KAs (space group P212121); phonons at Γ and the response to a field (r2SCAN); static dielectric constant ε_s (AMSET input) 10.4; effective energy of the polar optical phonons 14 meV
SmAsTe (space group Pnma), (102) surface; r2SCAN+rVV10; surface energy σ 0.92 J m-2
LaZn4 (space group Cmcm); isotropic Eliashberg theory in r2SCAN; superconducting critical temperature T_c (isotropic Migdal–Eliashberg, r2SCAN, with any spin–orbit coupling correction) 1.0 K
TiCo4Al3 (space group R-3m), (0001) surface; r2SCAN; surface energy σ 2.53 J m-2
rock-salt LuS (space group Fm-3m); r2SCAN; magnetization M 0.00 μ_B/atom
La2TeS2 (space group P-3m1), temperature: 300, mass of: Te, mass: 32.0; Boltzmann equation in r2SCAN, with Te's mass set to 32; wave-like tunneling fraction of the lattice thermal conductivity at room temperature from the Boltzmann transport equation in r2SCAN with the mass of one element altered 1.64 %; relative weight of four-phonon processes in the scattering of heat-conducting phonons at room temperature after changing the mass of one atomic species (r2SCAN Boltzmann transport) 5.5 %; κ-weighted median phonon MFP at room temperature with mass substitution on one element (Boltzmann transport, r2SCAN meta-GGA) 53.1 nm; κ_ph,a (300 K, r2SCAN BTE, modified mass for one atomic species) 4.74 W/(m K); κ_L along b at room temperature (r2SCAN, phonon BTE, modified mass for one element) 4.74 W/(m K); κ_L along c at room temperature (r2SCAN BTE, mass of one atomic species changed) 3.79 W/(m K)
La2CuInSe5 (space group Pnma); DD-RSH-CAM with spin-orbit coupling; calculated energy gap 1.50 eV
ZrTiC (space group C2/m), (31-1) surface; r2SCAN; vacuum work function 3.65 eV